First-principles data

* the reaction Ru(PhEt)* + O* → Ru* + cyclo[C(CH2CH3)(O)CHCHCHCHCH]* on Ru(0001), PhEt: ethylbenzene: r²SCAN+rVV10//rev-vdW-DF2 (remark: the same calculation in rev-vdW-DF2 missed its lab check; only an estimate, as no saddle converged) activation barrier from the separately adsorbed reactants 2.18 eV
* formation of neutral [PtCl(OH)(H2O)2] and H⁺ from the [PtCl(H2O)3]⁺ cation in water: LC-ωPBE-D3(BJ)/SMD//B3LYP-D4 with no outer waters and a literature proton hydration energy (remark: the same calculation in ωB97M-V/SMD missed its lab check; the method's mean absolute error on like measurements is 4.1 log units) pKa at 25 °C 2.3
* Rh (fcc) sigma-9 (114)[1-10] symmetric tilt boundary containing Si, 1.23 nm² per solute atom: r2SCAN meta-GGA (remark: only its sign was checked against measurements; the host has moments that may be an artifact; the fracture surfaces are metastable) Rice-Wang change in the work of separation per solute atom (negative if embrittling) (solute left where the cleavage finds it) -0.51 eV, change in the work of separation per area (solute left where the cleavage finds it) -0.07 J/m²
* CaNiN (space group P42/mmc, #131): GGA-PBEsol (remark: not checked against measurements) ballistic conductance per area (across the (001) plane) 0.0732 ×10¹⁵ S/m², ballistic conductance per area (across the (100) plane) 0.606 ×10¹⁵ S/m², ballistic conductance per area (across the (110) plane) 0.733 ×10¹⁵ S/m², ballistic conductance per area (across the (101) plane) 0.544 ×10¹⁵ S/m², ballistic conductance per area (across the (111) plane) 0.692 ×10¹⁵ S/m², ballistic conductance per area (mean over all planes) 0.538 ×10¹⁵ S/m²
* polar orthorhombic (Pca21) ZrO2, (001) film at +2% biaxial strain, single domain, axis 1 the long one and 3 along the polarization as counted from fluorite: DFT-LDA (remark: not checked against measurements) piezoelectric constant e33 -2.35 C/m², piezoelectric constant e31 -2.21 C/m², piezoelectric constant e32 -1.93 C/m², piezoelectric constant e15 -0.44 C/m², piezoelectric constant e24 0.63 C/m²
* gaseous HfF4: ωB97X-D3(BJ) dipole moment 0.01 D
* surface step SiHOC(CH3)(CHC(CH3)(O))* → SiOC(CH3)(CHC(CH3)(O))* + H* on the Si-terminated CoSi2(111) surface: harmonic transition-state theory on rev-vdW-DF2 (remark: this method missed its lab check on barriers) log10 of the forward rate constant in s⁻¹ (200 °C) 2.9, log10 of the forward rate constant in s⁻¹ (300 °C) 4.7, log10 of the forward rate constant in s⁻¹ (400 °C) 6.0, log10 of the backward rate constant in s⁻¹ (300 °C, per site at unit coverages) 5.3
* gas-phase dissociation TiCpF → TiF + Cp: r²SCAN-D4//ωB97X-D3(BJ) (remark: not checked against measurements) bond dissociation energy at 0 K 4.29 eV
* electron-attachment-induced CO loss from gas-phase W(CO)(N2) giving W(N2)⁻: CCSD(T)//ωB97X-D3(BJ) (remark: not checked against measurements; a ground state's spin is unsure) thermochemical threshold energy at 0 K 0.14 eV
* In-Ga-Zn oxide (amorphous, 1:1:2 metal atomic ratio), O atom (bonded to 1 Ga and 3 Zn; to 1 Ga and 2 Zn without the defect; 2.42 Å from the defect) at interstitial H (charge -1; as H on metal; nearest metals Zn at 1.7 Å, Zn at 1.8 Å, Ga at 2.2 Å, Zn at 2.9 Å and Zn at 3.1 Å): HSE06 on r²SCAN geometries (remark: such values missed their lab check; a learned potential made the glass; usually not the lowest form at this charge; includes a lasting rearrangement of the glass) quadrupole coupling C_Q of ¹⁷O 2.23 MHz
* single gas-phase pair of neutral Co and Ge atoms, energetically lowest electronic state obtained: scalar-relativistic r²SCAN highest occupied orbital energy (0.25 Å apart) -4.29 eV, highest occupied orbital energy (0.3 Å apart) -4.98 eV, highest occupied orbital energy (0.35 Å apart) -2.01 eV, highest occupied orbital energy (0.4 Å apart) -2.82 eV, highest occupied orbital energy (0.45 Å apart) -2.54 eV, highest occupied orbital energy (0.5 Å apart) -2.30 eV
* the gas-phase reaction Ba(dmamp)2 → Ba(dmamp) + dmamp, dmamp: 1-dimethylamino-2-methyl-2-propoxo: a collision-limit estimate on r²SCAN-D4//PBE0-D3(BJ) (remark: not checked against measurements) log10 of an upper bound on the high-pressure rate constant in s⁻¹ (200 °C) -21.4, log10 of an upper bound on the high-pressure rate constant in s⁻¹ (300 °C) -13.9, log10 of an upper bound on the high-pressure rate constant in s⁻¹ (400 °C) -8.6
* otherwise saturated Cl/Si(001)-(2×1) surface, reaction Si3H8(g) → Si2H5* + SiH3* (dissociative adsorption) at the two atoms of one dimer (bare Si and bare Si), 2.36 nm² supercell: HSE06-D3(BJ)//r²SCAN+rVV10 with a ωB97M-V cluster correction (remark: r2SCAN+rVV10 missed its lab check on barriers) activation barrier (from the adsorbed state) 0.38 eV, transition-state energy (relative to the separated reactants) -0.47 eV, reverse barrier 2.40 eV, overall barrier (largest rise from any state to a later one) 0.38 eV
* formation of IrH(SiHCl2)Cl(CO)2 from IrCl(CO)2 and SiH2Cl2 by gas-phase oxidative addition: PW6B95-D3(BJ)//ωB97X-D3(BJ) (remark: the same calculation in ωB97M-V missed its lab check on transition metals' reaction enthalpies) reaction enthalpy at 298 K -119.6 kJ/mol
* the (41-53) twin boundary in WC-type WC: r2SCAN meta-GGA radius of the largest interstitial hole, to the nearest nucleus 2.00 Å
* Hf0.5Zr0.5O2, polar orthorhombic phase (Pca21), (101)-oriented film, ε = +3% (biaxial), one Hf16Zr16O64 special quasirandom structure, monodomain, x1 along the long cell axis, x3 along P referenced to fluorite: DFT-LDA (remark: not checked against measurements) piezoelectric constant e31 -2.57 C/m², piezoelectric constant e32 -1.81 C/m², piezoelectric constant e15 -0.27 C/m², piezoelectric constant e24 0.89 C/m²